Computed values

According to r2SCAN, Ga6AgSc (space group No. 65) has a plasma frequency of 6.19 eV, a √⟨v_F²⟩ of 8.40 ×10⁵ m/s, a figure of merit ρ_0λ of 11.8 ×10⁻¹⁶ Ω m², a lowest plasma frequency ω_p of 5.47 eV, a largest principal plasma frequency of 6.71 eV and an electrical resistivity times electron mean free path (ρ·λ) for transport along the best axis of 10.5 ×10⁻¹⁶ Ω m².
According to r2SCAN, Bi2AgTeO8 (space group No. 12) has a plasma frequency of 2.09 eV, a √⟨v_F²⟩ of 2.88 ×10⁵ m/s, a figure of merit ρ_0λ of 35.1 ×10⁻¹⁶ Ω m², a lowest plasma frequency ω_p of 1.68 eV, a largest principal plasma frequency of 2.28 eV and an electrical resistivity times electron mean free path (ρ·λ) for transport along the best axis of 29.5 ×10⁻¹⁶ Ω m².